DFT results

Within LC-ωPBE-D3(BJ)/SMD//B3LYP-D4, neutral Si–N hydrolysis of Si(OH)<sub>3</sub>-NH<sub>2</sub> (Si3N4 cluster model) in water (in neat water with 4 additional explicit waters, associative route) (remark: this method missed its lab check) is found to have a complexation free energy at 25 °C (reactant complex minus separated reactants) of 14.3 kJ/mol, a G<sub>rel</sub> of the Si–O bond-forming, H-transfer transition state TS1 (25 °C, zero at separated reactants) of 54.1 kJ/mol, a Gibbs energy change from the separated reactants to the first intermediate (adduct) at 25 °C of 50.8 kJ/mol, a free energy of intermediate 2 (an adduct) with respect to the isolated reactants at 25 °C of -4.4 kJ/mol, a Gibbs free energy of TS3 (Si-N bond cleavage) relative to the separated reactants at 25 °C of 13.5 kJ/mol and a Gibbs free energy change from the separated reactants to the product complex at 25 °C of -20.8 kJ/mol. Within ωB97M-V//ωB97X-D3(BJ), the gas-phase dissociation SnMeF⁺ → SnMe⁺ + F (remark: not checked against measurements) is found to have a dissociation energy at 0 K of 3.13 eV. the gas-phase reaction Cd(OEt)2 → Cd(OEt) + OEt was studied in PBE0-D3(BJ), where its Cd-L bond length in the reactant (L = leaving ligand, bound through O) equals 1.965 Å, its overall Wiberg-Mayer bond order between the leaving ligand and the rest of the complex equals 0.48, its k<sub>rel</sub> (relaxed force constant) of the bond undergoing dissociation equals 280 N/m, its q<sub>Bader</sub>(leaving ligand) in the reactant equals -0.59 e and its ΔE<sub>elec</sub> for dissociation into unrelaxed fragments equals 283 kJ/mol. Within ωB97M-V//r2SCAN+rVV10, the reaction C2H5* + H* → C2H6(g) (recombinative desorption) at the two atoms of one dimer (In-C2H5 and P-H) on otherwise clean InP(001)-2×4 with mixed dimers (2.77 nm² cell) (remark: r2SCAN+rVV10 missed its lab check on barriers; a higher saddle may lie on the way; the surface rearranged as it relaxed) is found to have an activation energy E<sub>a</sub> of 1.77 eV and a barrier for the back reaction of the adsorbed products of 2.04 eV. W<sub>Ga</sub> in β-Ga<sub>2</sub>O<sub>3</sub> (space group C2/m) (charge +2, spin 1/2, on the Ga site with 6 O at a mean 2.00 Å, about Cs symmetry, nucleus: Ga with 4 O at 1.82 to 1.91 Å, 3.51 Å from the atom with the most spin, mean of 2 alike) was studied in HSE (remark: the isotropic part lacks core polarization), where its ⁶⁹Ga isotropic hyperfine coupling equals 14.6 MHz and its anisotropic part (A∥ − a<sub>iso</sub>)/2 of the ⁶⁹Ga hyperfine interaction equals 0.92 MHz. Within r2SCAN+rVV10, a surface Hf atom (bonded to 6 O, and to O of the adsorbate; 1.4 Å below the adsorbate-free surface's top heavy atom) beside intact adsorbed MoO2Cl2 on HfO<sub>2</sub>(-111) (monoclinic, clean surface) (coverage 0.76 × 10¹⁴ cm⁻²) is found to have a minimum Hf–O bond length of 2.11 Å, a longest Hf-O bond distance of 2.19 Å and a Hf–O bond length to the adsorbate of 2.13 Å. Within r2SCAN+rVV10, tetragonal (P42/nmc) HfO<sub>2</sub>:Ca with Ca at a cation-site fraction of 6.25% and compensating V_O at an O-site fraction of 3.12% (film constrained in plane to the (111) net of the polar phase, biaxially strained by +2%, own lowest-energy orientation, alloy modeled by one Hf<sub>30</sub>Ca<sub>2</sub>O<sub>62</sub> SQS) (remark: this method missed its lab check; the tetragonal cell is distorted, and is tetragonal only on average; functionals disagree widely) is found to have an ε<sub>r</sub>^S (static, mean) of 39.8, an out-of-plane static dielectric constant (constant strain, fourfold axis ~55° from the surface normal) of 22.7, a lowest principal static dielectric constant at constant strain of 21.0, an intermediate principal value of the clamped static dielectric tensor of 24.5 and a largest principal static ε<sub>r</sub> at constant strain of 73.8. wurtzite GaN with Zn on 16.7% of the cation sites and Sn on 16.7% of the cation sites (stress-free, one quasi-random Ga32Zn8Sn8N48 cell) was studied in HSE (remark: not checked against measurements), where its square of the thickness-mode electromechanical coupling factor k<sub>t</sub> equals 2.2 %. Within PBEsol on r2SCAN geometries, Ta vacancy (V_Ta) in amorphous Ta<sub>50</sub>Si<sub>20</sub>N<sub>30</sub> (unweighted average over sites) (remark: not checked against measurements; a learned potential made the glass; sites were chosen for an easy hop of the host's atom) is found to have a vacancy hopping barrier through exchange with a neighbouring Ta atom of 1.73 eV. An O atom (bonded to 2 Si at 1.63 to 1.66 Å with an angle of 145°; 2.5 Å from the defect's centre; 0.1 Å into the Si from the interface) at a regular Si-Si bond with added S (charge 0; 1.5 Å into the Si from the interface) in a stack of atomistic model 3 of SiO<sub>2</sub> on the (001) surface of silicon was studied in PBEsol ΔSCF on HSE06 geometries (remark: atoms' shifts narrowly missed their lab check; one small model of the interface; includes this model's interface dipole), where its O 1s core-level shift with respect to the mean binding energy in the interior of a-SiO<sub>2</sub> without the defect equals -0.90 eV, its initial-state (IS) core-level shift ΔE<sub>IS</sub> of O 1s, with the mean binding energy inside the defect-free amorphous SiO<sub>2</sub> taken as zero equals 0.42 eV and its O 1s CLS, screening part (ref. mean line inside defect-free a-SiO<sub>2</sub>) equals -1.32 eV. The etch step (*Si)2(*SiH)GeF + HF(g) → (*Si)2GeF2 + *SiH2 (HF breaking the Ge-Si dimer bond) on 2×1-reconstructed Si<sub>0.5</sub>Ge<sub>0.5</sub>(100) surface, one H per dimer atom (Ge site with initial d(Ge–F) = 1.76 Å and d(Ge–Si) = 2.40, 2.41, 2.45 Å, 1.22 nm² supercell) was studied in transition-state theory on rev-vdW-DF2//r2SCAN+rVV10 (remark: r2SCAN+rVV10 missed its lab check on barriers; one random arrangement of the alloy), where its log10 of the rate per empty site in s⁻¹ for gas-phase reactant at 1 Torr crossing the barrier at 25 °C equals -13.4, its log10 of the rate per empty site in s⁻¹ for gas-phase reactant at 1 Torr crossing the barrier at 250 °C equals -6.3, its log10 of the rate per empty site in s⁻¹ for gas-phase reactant at 1 Torr crossing the barrier at 600 °C equals -2.4, its log10 of the rate constant (s⁻¹) from the adsorbed state at 25 °C equals -10.1, its log10 of the rate constant (s⁻¹) from the adsorbed state at 250 °C equals -0.3 and its log10 of the rate constant (s⁻¹) from the adsorbed state at 600 °C equals 4.9. Within LDA, the P21/c monoclinic phase of HfO<sub>2</sub> with Ce dopants occupying 6.25% of cation sites (film constrained in plane to the (001) net of the polar phase, biaxially strained by 0%, own lowest-energy orientation, alloy modeled by one Hf<sub>30</sub>Ce<sub>2</sub>O<sub>64</sub> SQS) (remark: not checked against measurements) is found to have a pseudocubic lattice parameter, shortest axis of 5.006 Å, a b<sub>pc</sub> (a<sub>pc</sub> ≤ b<sub>pc</sub> ≤ c<sub>pc</sub>) of 5.200 Å and a longest pseudocubic lattice parameter of 5.231 Å. L10 PtZn was studied in TASK (remark: not checked against measurements), where its S<sub>F</sub>, summed over both spins equals 28.6 Å⁻², its ⟨v<sub>F</sub>⟩ equals 13.6 ×10⁵ m/s and its N(E<sub>F</sub>) equals 0.198 states/(eV atom). Within transition-state theory on r2SCAN+rVV10, MoCl5 adsorbed on a full inhibitor layer of trimethoxy(phenyl)silane (bound by SiPh(OMe)3 + H* → SiC8H11O2* + CH4O; 2.1 per nm²) on amorphous SiO<sub>2</sub> with 4.1 OH/nm² (supercell area 1.45 nm², p<sub>gas</sub> = 10 Pa) (remark: not checked against measurements; one patch of a glass that a learned potential made; the slab has a lower form; with estimated vibrations) is found to have a base-10 logarithm of the equilibrium fractional coverage of the intact adsorbate at 400 °C, without reactions of -8.5. Within RPBE//rev-vdW-DF2, the reaction SiHCH3* → SiCH3* + H* on Co/Si-terminated CoSi2(110) is found to have a forward barrier E<sub>a</sub>,fwd, referenced to the adsorbed reactant of 0.09 eV. Ge migration by the interstitial mechanism in MgO (space group Fm-3m) (path: the lowest for long-range travel, charge +2) was studied in HSE (remark: not checked against measurements), where its minimum eigenvalue of ΔP<sub>ij</sub> = P<sub>ij</sub>(saddle) − ⟨P<sub>ij</sub>(ground state)⟩, averaged over orientations, P being the elastic dipole tensor (positive for expansion) equals -8.2 eV, its middle eigenvalue of ΔP = P<sub>saddle</sub> − ⟨P<sub>ground</sub> state⟩, with ⟨ ⟩ the average over orientations (positive for lattice expansion) equals 5.9 eV and its max. principal value of the migration dipole tensor, transition state minus orientational average of the ground state (> 0 for expansion) equals 13.5 eV.